Task: estimate the r2SCAN result for Hg3Se2F2 in I213.
Answer: electrons per atom (filled shells, Hg 5d) 9.9, band centre from the valence band top (filled shells, Hg 5d) -5.21 eV, electrons per atom (filled shells, Se 4p) 4.6, band centre from the valence band top (filled shells, Se 4p) -1.84 eV, electrons per atom (filled shells, F 2p) 5.8 and band centre from the valence band top (filled shells, F 2p) -1.48 eV

Q: What does r2SCAN give for GaAs3O9 in Cc?
A: The electrons per atom (filled shells, As 4p) is 1.2, the band centre from the valence band top (filled shells, As 4p) is -5.01 eV, the electrons per atom (filled shells, O 2p) is 4.9 and the band centre from the valence band top (filled shells, O 2p) is -2.44 eV.

Task: estimate the r2SCAN result for HSi3Sr5 in #140.
Answer: electrons per atom (filled shells, Si 3p) 4.0, band centre from the Fermi level (filled shells, Si 3p) -1.20 eV, electrons per atom (filled shells, H 1s) 1.6 and band centre from the Fermi level (filled shells, H 1s) -3.70 eV

Task: estimate the r²SCAN+rVV10 result for C6H5F3N2OS in #62.
Answer: electrons per atom (filled shells, N 2p) 3.4, band centre from the valence band top (filled shells, N 2p) -6.52 eV, electrons per atom (filled shells, S 3p) 4.4, band centre from the valence band top (filled shells, S 3p) -1.14 eV, electrons per atom (filled shells, F 2p) 5.1 and band centre from the valence band top (filled shells, F 2p) -6.58 eV

Q: What does r2SCAN give for Al7Cu16Er6 in #225?
A: The electrons per atom (filled shells, Er 5d) is 2.3, the band centre from the Fermi level (filled shells, Er 5d) is -2.19 eV, the electrons per atom (filled shells, Cu 3d) is 9.7, the band centre from the Fermi level (filled shells, Cu 3d) is -3.37 eV, the electrons per atom (filled shells, Al 3p) is 2.7 and the band centre from the Fermi level (filled shells, Al 3p) is -3.01 eV.

Task: estimate the r²SCAN+rVV10 result for Ba3PdSb2 in #62.
Answer: electrons per atom (filled shells, Ba 5p) 6.0, band centre from the valence band top (filled shells, Ba 5p) -13.78 eV, electrons per atom (filled shells, Pd 4d) 9.6, band centre from the valence band top (filled shells, Pd 4d) -2.39 eV, electrons per atom (filled shells, Sb 5s) 1.8 and band centre from the valence band top (filled shells, Sb 5s) -8.51 eV

Task: estimate the r2SCAN result for CGaTi2 in #160.
Answer: electrons per atom (filled shells, C 2p) 3.3 and band centre from the Fermi level (filled shells, C 2p) -3.49 eV

Task: estimate the r2SCAN result for Al7Au3Sm in #167.
Answer: electrons per atom (filled shells, Sm 5d) 2.4, band centre from the Fermi level (filled shells, Sm 5d) -2.51 eV, electrons per atom (filled shells, Au 5d) 9.5, band centre from the Fermi level (filled shells, Au 5d) -6.09 eV, electrons per atom (filled shells, Al 3p) 2.2 and band centre from the Fermi level (filled shells, Al 3p) -3.78 eV

Task: estimate the r2SCAN result for Er7Ni2Te2 in Imm2.
Answer: electrons per atom (filled shells, Er 5d) 2.1, band centre from the Fermi level (filled shells, Er 5d) -1.80 eV, electrons per atom (filled shells, Ni 3d) 8.8, band centre from the Fermi level (filled shells, Ni 3d) -2.10 eV, electrons per atom (filled shells, Te 5s) 1.6 and band centre from the Fermi level (filled shells, Te 5s) -12.39 eV

Q: What does r²SCAN+rVV10 give for Ca8NiCu2 in C2/m?
A: The electrons per atom (filled shells, Ni 3d) is 9.2, the band centre from the Fermi level (filled shells, Ni 3d) is -1.67 eV, the electrons per atom (filled shells, Cu 3d) is 9.9 and the band centre from the Fermi level (filled shells, Cu 3d) is -3.03 eV.

Q: What does r²SCAN+U give for CrCu2O4Sc in #164?
A: The electrons per atom (filled shells, Cu 3d) is 9.6, the band centre from the valence band top (filled shells, Cu 3d) is -1.43 eV, the electrons per atom (filled shells, Sc 3d) is 1.2, the band centre from the valence band top (filled shells, Sc 3d) is -4.59 eV, the electrons per atom (filled shells, Cr 3d) is 4.1 and the band centre from the valence band top (filled shells, Cr 3d) is -2.91 eV.

Task: estimate the r2SCAN result for FeLa4S10Sb2 in #57.
Answer: electrons per atom (filled shells, La 5d) 1.7, electrons per atom (filled shells, La 4f) 0.2, band centre from the valence band top (filled shells, La 4f) -2.55 eV, electrons per atom (filled shells, Fe 3d) 6.4, band centre from the valence band top (filled shells, Fe 3d) -3.52 eV and electrons per atom (filled shells, Sb 5s) 1.7

Q: What does r2SCAN give for MgMnNi4 in #216?
A: The electrons per atom (filled shells, Mn 3d) is 5.6, the band centre from the Fermi level (filled shells, Mn 3d) is -3.04 eV, the electrons per atom (filled shells, Ni 3d) is 8.9 and the band centre from the Fermi level (filled shells, Ni 3d) is -2.10 eV.

Q: What does r²SCAN+rVV10 give for AgNb4P2S20 in #15?
A: The electrons per atom (filled shells, Ag 4d) is 9.8, the band centre from the Fermi level (filled shells, Ag 4d) is -3.48 eV, the electrons per atom (filled shells, Nb 4d) is 4.0, the electrons per atom (filled shells, P 3p) is 2.8, the electrons per atom (filled shells, S 3p) is 4.3 and the band centre from the Fermi level (filled shells, S 3p) is -3.76 eV.

Q: What does r2SCAN give for Y2SiSe in I41/amd?
A: The electrons per atom (filled shells, Y 4d) is 2.0, the band centre from the Fermi level (filled shells, Y 4d) is -2.56 eV, the electrons per atom (filled shells, Si 3p) is 3.3, the band centre from the Fermi level (filled shells, Si 3p) is -1.31 eV, the electrons per atom (filled shells, Se 4p) is 4.6 and the band centre from the Fermi level (filled shells, Se 4p) is -4.03 eV.

Q: What does r²SCAN+rVV10 give for CsGeORbSSe in #12?
A: The electrons per atom (filled shells, Cs 5p) is 6.0, the band centre from the valence band top (filled shells, Cs 5p) is -7.32 eV, the electrons per atom (filled shells, Rb 4p) is 6.0, the band centre from the valence band top (filled shells, Rb 4p) is -10.08 eV, the electrons per atom (filled shells, Ge 4s) is 0.9 and the band centre from the valence band top (filled shells, Ge 4s) is -8.44 eV.

Task: estimate the r²SCAN+U result for I6NaPuTl2 in #146.
Answer: electrons per atom (filled shells, Tl 6s) 2.0, band centre from the valence band top (filled shells, Tl 6s) -3.87 eV, electrons per atom (filled shells, Tl 6p) 0.8, electrons per atom (filled shells, Pu 6d) 2.0, electrons per atom (filled shells, Pu 5f) 5.3 and band centre from the valence band top (filled shells, Pu 5f) -0.82 eV

Task: estimate the r²SCAN+U result for CsBaFe3F12 in C2/c.
Answer: electrons per atom (filled shells, F 2p) 5.7 and band centre from the valence band top (filled shells, F 2p) -2.36 eV

Task: estimate the r²SCAN+U result for Ra2V3HP6O22 in P-1.
Answer: electrons per atom (filled shells, V 3d) 3.0, band centre from the valence band top (filled shells, V 3d) -2.30 eV, electrons per atom (filled shells, H 1s) 0.4, band centre from the valence band top (filled shells, H 1s) -9.48 eV, electrons per atom (filled shells, P 3p) 1.1 and band centre from the valence band top (filled shells, P 3p) -6.83 eV

Task: estimate the r2SCAN result for MgTaNbO6 in P-31c.
Answer: electrons per atom (filled shells, Ta 5d) 2.3, band centre from the valence band top (filled shells, Ta 5d) -3.62 eV, electrons per atom (filled shells, Nb 4d) 2.5, band centre from the valence band top (filled shells, Nb 4d) -3.67 eV, electrons per atom (filled shells, O 2p) 4.9 and band centre from the valence band top (filled shells, O 2p) -2.22 eV

Task: estimate the r2SCAN result for Pd5TiZn4 in #123.
Answer: electrons per atom (filled shells, Ti 3d) 2.8, band centre from the Fermi level (filled shells, Ti 3d) -1.87 eV, electrons per atom (filled shells, Pd 4d) 9.5, band centre from the Fermi level (filled shells, Pd 4d) -3.46 eV, electrons per atom (filled shells, Zn 3d) 10 and band centre from the Fermi level (filled shells, Zn 3d) -7.51 eV

Task: estimate the r2SCAN result for Ga11Mg17Pd in #8.
Answer: electrons per atom (filled shells, Pd 4d) 9.5, band centre from the Fermi level (filled shells, Pd 4d) -3.55 eV, electrons per atom (filled shells, Ga 4s) 1.4, band centre from the Fermi level (filled shells, Ga 4s) -6.41 eV, electrons per atom (filled shells, Ga 4p) 3.0 and band centre from the Fermi level (filled shells, Ga 4p) -3.28 eV

Task: estimate the r²SCAN+rVV10 result for C15H14F2N2Si in P-1.
Answer: electrons per atom (filled shells, C 2p) 2.9, band centre from the valence band top (filled shells, C 2p) -4.28 eV, electrons per atom (filled shells, F 2p) 5.6 and band centre from the valence band top (filled shells, F 2p) -4.68 eV

Task: estimate the r2SCAN result for BiN4U3 in #123.
Answer: electrons per atom (filled shells, Bi 6s) 1.6, band centre from the Fermi level (filled shells, Bi 6s) -10.67 eV, electrons per atom (filled shells, Bi 6p) 3.3, band centre from the Fermi level (filled shells, Bi 6p) -2.04 eV, electrons per atom (filled shells, U 6d) 1.9 and band centre from the Fermi level (filled shells, U 6d) -4.12 eV

Task: estimate the r2SCAN result for AlIrO6Ru in #163.
Answer: electrons per atom (filled shells, O 2p) 4.9 and band centre from the Fermi level (filled shells, O 2p) -4.65 eV

Q: What does r²SCAN+rVV10 give for C13H18BF4NO2 in #4?
A: The electrons per atom (filled shells, C 2p) is 2.8, the band centre from the valence band top (filled shells, C 2p) is -4.23 eV, the electrons per atom (filled shells, H 1s) is 0.6, the band centre from the valence band top (filled shells, H 1s) is -5.10 eV, the electrons per atom (filled shells, B 2p) is 0.8 and the band centre from the valence band top (filled shells, B 2p) is -6.61 eV.

Task: estimate the r2SCAN result for AlGa2Sr2 in #12.
Answer: electrons per atom (filled shells, Ga 4s) 1.3, band centre from the Fermi level (filled shells, Ga 4s) -6.06 eV, electrons per atom (filled shells, Ga 4p) 2.7, band centre from the Fermi level (filled shells, Ga 4p) -1.64 eV, electrons per atom (filled shells, Al 3p) 2.6 and band centre from the Fermi level (filled shells, Al 3p) -2.08 eV

Task: estimate the r²SCAN+U+rVV10 result for Tl2WI2Cl4 in C2/m.
Answer: electrons per atom (filled shells, Tl 6s) 2.0, band centre from the valence band top (filled shells, Tl 6s) -3.97 eV, electrons per atom (filled shells, Tl 6p) 0.8, electrons per atom (filled shells, W 5d) 4.3, electrons per atom (filled shells, I 5p) 5.2 and band centre from the valence band top (filled shells, I 5p) -1.65 eV

Q: What does r²SCAN+rVV10 give for C15H11NO2 in #4?
A: The electrons per atom (filled shells, N 2p) is 3.3 and the band centre from the valence band top (filled shells, N 2p) is -5.47 eV.

Q: What does r2SCAN give for Pa2O2Se in P-3m1?
A: The electrons per atom (filled shells, Pa 6d) is 1.9, the band centre from the Fermi level (filled shells, Pa 6d) is -5.01 eV, the electrons per atom (filled shells, Pa 5f) is 1.9, the band centre from the Fermi level (filled shells, Pa 5f) is -1.70 eV, the electrons per atom (filled shells, O 2p) is 4.5 and the band centre from the Fermi level (filled shells, O 2p) is -6.78 eV.

Q: What does r2SCAN give for CoGeLaSi in #11?
A: The electrons per atom (filled shells, Ge 4s) is 1.4, the band centre from the Fermi level (filled shells, Ge 4s) is -8.57 eV, the electrons per atom (filled shells, Ge 4p) is 2.8, the band centre from the Fermi level (filled shells, Ge 4p) is -2.81 eV, the electrons per atom (filled shells, Si 3p) is 2.9 and the band centre from the Fermi level (filled shells, Si 3p) is -3.63 eV.

Q: What does r²SCAN+U give for Sr4NiSb3O12 in Im-3m?
A: The electrons per atom (filled shells, O 2p) is 5.1 and the band centre from the Fermi level (filled shells, O 2p) is -5.44 eV.